ordered Hf0.2Ti0.8N (I4/m), (001) surface plane, 8.7 Å slab
functional: PBEsol
remark: doubtful: it includes the strain energy of another functional's geometry
surface energy σ: 1.67 J/m²

In3PAs2 (P3m1), (11-20) surface, 4.2 Å film
functional: PBE+D3(BJ)
remark: doubtful: it includes the strain energy of another functional's geometry
surface energy σ: 0.63 J/m²

Pb3Sn2S2Se3 (R-3m), (11-20) surface plane, 6.4 Å slab
functional: PBEsol
remark: doubtful: it includes the strain energy of another functional's geometry
surface energy σ: 0.62 J/m²

Ta2AsP (Imm2), (010) surface, 3.4 Å film
functional: CHGNet 0.3.0 (machine-learned potential)
surface energy σ: 1.38 J/m²

rock-salt SnTe (Fm-3m), (110) surface plane, 11.3 Å slab
functional: revPBE
remark: doubtful: it includes the strain energy of another functional's geometry
surface energy σ: 0.24 J/m²

CsLiTeO4 (I-4), (100) surface plane, 12.1 Å slab
functional: PBE
surface energy σ: 0.21 J/m²

D019 NbCo3, (0001) surface plane, 6.2 Å slab
functional: rSCAN
remark: doubtful: it includes the strain energy of another functional's geometry
surface energy σ: 2.93 J/m²

TeSe (P4/mmm), (110) surface plane, 17.2 Å slab
functional: optB88-vdW
surface energy σ: 0.33 J/m²

fluorite-type NiSi2, (111) surface plane, 15.6 Å slab
functional: LDA
remark: doubtful: it includes the strain energy of another functional's geometry
surface energy σ: 1.30 J/m²

LaSi2TaO8 (I-4m2), (100) surface plane, 6.9 Å slab
functional: SevenNet-0 (machine-learned potential)
surface energy σ: 0.41 J/m²

chalcopyrite CuGaS2, (110) surface plane, 7.5 Å slab
functional: PBEsol
surface energy σ: 0.55 J/m²

ordered W0.5Mo0.5 (Imma), (001) surface plane, 13.5 Å slab
functional: PBE
surface energy σ: 3.03 J/m²

NbAs2 (C2/m), (100) surface, 12.2 Å film
functional: AM05
remark: doubtful: it includes the strain energy of another functional's geometry
surface energy σ: 1.63 J/m²

LaZn2InAs (P4/nmm), (100) surface, 9.4 Å film
functional: MACE-MPA-0 (machine-learned potential)
surface energy σ: 0.47 J/m²

WMo5 (C2/m), (100) surface plane, 11.5 Å slab
functional: SevenNet-0 (machine-learned potential)
surface energy σ: 2.84 J/m²

ordered Ga0.6Al0.4As (Cm), (010) surface plane, 8.1 Å slab
functional: SevenNet-l3i5 (machine-learned potential)
surface energy σ: 0.60 J/m²